Computed values

compound & space group & case & functional & result & experiment \\
\hline
tetragonal K$_{2}$TcOF$_{4}$ & P4/mmm & - & DFT-HSE06 & net magnetic moment μ 0.00 μ_B/atom & - \\
trigonal TlCo$_{2}$Cl$_{6}$ & P-31m & - & r²SCAN+U & net magnetic moment μ 0.60 μ_B/atom & - \\
tetragonal Ba$_{2}$CrNpO$_{6}$ & P4/mmm & - & DFT-r2SCAN & net magnetic moment μ 0.00 μ_B/atom & - \\
KCrVF6 & P63mc & - & r²SCAN+U & enthalpy of formation -3.02 eV per atom & - \\
cubic YbNi$_{4}$Au & F-43m & - & DFT-r2SCAN & crystal density 12.28 g/cm3; energy above the lowest-energy combination of other phases 67 meV/atom; cohesive energy per atom 4.26 eV per atom; DOS(E$_{F}$) 1.56 per eV per atom & - \\
rhombohedral Ag$_{5}$F$_{3}$ & R32 & - & DFT-HSE06 & calculated VBM–CBM gap 2.13 eV & - \\
KAs2O3Cl & R3m & - & r²SCAN+rVV10 & net magnetic moment μ 0.00 μ_B/atom & - \\
triclinic LiGeSbO$_{5}$ & P-1 & - & DFT-r2SCAN & enthalpy of formation -1.84 eV per atom & - \\
BPO4 & C2221 & - & PBE0 & calculated direct gap E$_{g}$^dir 9.69 eV; crystal density 2.79 g/cm3; energy above the lowest-energy combination of other phases 18 meV/atom & BPO4 (high-cristobalite type, I-4): density 2.76 g/cm³ (flotation) \\
cubic NbSBr & F-43m & no spin & r²SCAN+rVV10 & enthalpy of formation -1.23 eV per atom & - \\
monoclinic ZrSnS$_{4}$ & P2/m & - & r²SCAN+rVV10 & net magnetic moment μ 0.00 μ_B/atom & - \\
tetragonal K$_{2}$FeF$_{4}$ & I4/mmm & - & r²SCAN+rVV10 & net magnetic moment μ 0.00 μ_B/atom & - \\
Ni3Pb2Bi2 & R-3m & - & DFT-r2SCAN & net magnetic moment μ 0.00 μ_B/atom & - \\
Li4Sr3Ge2N6 & C2/m & - & r²SCAN+rVV10 & enthalpy of formation -0.75 eV per atom & - \\
La4Ni3O9 & Immm & - & DFT-r2SCAN & enthalpy of formation -2.69 eV per atom & - \\
monoclinic CrV$_{2}$O$_{5}$ & Cc & - & DFT-r2SCAN & volume per atom 10.0 Å^3/atom & - \\
ScPt2In & Fm-3m & - & DFT-PBE & incompressibility 143 GPa & - \\
orthorhombic TiGa & Cmcm & - & DFT-r2SCAN & volume per atom 16.3 Å^3/atom & - \\
rutile NbO$_{2}$ & - & double counting: following, kelvin: 1200 & PBEsol+DMFT at 1200 K, paramagnetic & calculated paramagnetic-phase band gap from dynamical mean-field theory 0.0 eV; effective mass enhancement from dynamical mean-field theory 1.2; DMFT-calculated electronic heat capacity coefficient per f.u. 4.3 mJ/(mol K²); maximum persistent local moment μ$_{loc}$ (one Cartesian component, paramagnetic DMFT) 0.3 μ_B; largest DMFT instantaneous local moment m$_{inst}$ along the spin quantisation axis 1.44 μ_B & NbO2 (I41/a): band gap 0.88 eV \\
tetragonal LiNiO$_{2}$ & I4$_{1}$/amd & - & r²SCAN+U & maximum atomic magnetic moment μ$_{max}$ 0.98 μ_B; J$_{s}$ 0.00 T; ferromagnetic stabilization energy relative to the lowest competing magnetic order -7 meV per magnetic atom & - \\
Heusler LaAu$_{2}$In & Fm-3m & - & DFT-r2SCAN & net magnetic moment μ 0.00 μ_B/atom & - \\
B2 LuZn & Pm-3m & - & DFT-r2SCAN & crystal density 9.63 g/cm3; cohesive energy per atom 3.28 eV per atom; DOS(E$_{F}$) 0.626 per eV per atom & - \\
monoclinic GeAs & C2/m & - & DFT-r2SCAN & crystal density 4.92 g/cm3; energy above the lowest-energy combination of other phases -13 meV/atom; cohesive energy per atom 3.44 eV per atom & density 5.37 g/cm³ (SiAs type, directly measured density) \\
Rb2TlPdCl5 & P4/nmm & - & DFT-r2SCAN & crystal density 3.99 g/cm3; energy above the lowest-energy combination of other phases 38 meV/atom; cohesive energy per atom 3.07 eV per atom & - \\